formula	case	functional	remark	reaction energy (final less initial state) [eV]
dangling-bond center Ga2Al≡As• near the interface between Al2O3 and an As-terminated GaAs(001) substrate	1.0 Å into the GaAs from interface 2, the lower As-terminated (001) face of GaAs against Al2O3, total charge 0, reaction: As-H + HF → As-F + H2	r2SCAN	one path at one site in one model; an end point may not be fully relaxed; the path dips below its end; not checked against measurements	-0.07
near-interface Si dangling bond with three O back-bonds at SiO2/Si-strained Si0.75Ge0.25(110)	4.3 Å into the amorphous SiO2 from interface 2, total charge 0, reaction: Si-H + NH3 → Si-NH2 + H2	r2SCAN+rVV10	one path at one site in one model; an end point may not be fully relaxed; may include a change elsewhere in the stack; the path dips below its start; the path dips below its end; the reactants have a lower arrangement; not checked against measurements	-0.58